the gas-phase ion-pair formation e⁻ + SnCl2(NMe3) → SnCl2⁻ + NMe3⁺ + e⁻; PBE0-D3(BJ)//ωB97X-D3(BJ) (remark: not checked against measurements); thermochemical threshold Eth(0 K): 7.09 eV
gas-phase dissociative electron attachment e⁻ + Ir(allyl)2 → Ir(allyl) + allyl⁻; CCSD(T)//ωB97X-D3(BJ) (remark: not checked against measurements); thermochemical threshold Eth(0 K): 3.07 eV
dissociative electron attachment to gas-phase ZrF(OH)2 forming OH⁻ and ZrF(OH); ωB97M-V//ωB97X-D3(BJ) (remark: not checked against measurements; a ground state's spin is unsure); thermochemical threshold Eth(0 K): 4.05 eV
gas-phase DEA reaction SeCl3 + e⁻ → SeCl2 + Cl⁻; r2SCAN-D4//ωB97X-D3(BJ) (remark: not checked against measurements); thermochemical threshold Eth(0 K): -2.09 eV
the gas-phase dissociative electron attachment e⁻ + CH3CHF2 → CH3CF2⁻ + H, parent molecule: 1,1-difluoroethane; B2GP-PLYP-D3(BJ)//ωB97X-D3(BJ) (remark: not checked against measurements); thermochemical threshold Eth(0 K): 3.57 eV
gas-phase dissociative electron attachment e⁻ + Si(CH2Ph)F3 → Si(CH2Ph)F2 + F⁻; ωB97M-V//ωB97X-D3(BJ) (remark: not checked against measurements); thermochemical threshold Eth(0 K): 3.70 eV
dissociative ionization of gaseous InCl(NH3) into In(NH3) + Cl⁺ + 2 e⁻ by electron impact; B2GP-PLYP-D3(BJ)//ωB97X-D3(BJ) (remark: not checked against measurements); thermochemical threshold Eth(0 K): 17.44 eV
dissociative ionization of gaseous GeH2Cl2 into GeH2Cl + Cl⁺ + 2 e⁻ by electron impact; CCSD(T)//ωB97X-D3(BJ) (remark: not checked against measurements); thermochemical threshold Eth(0 K): 16.99 eV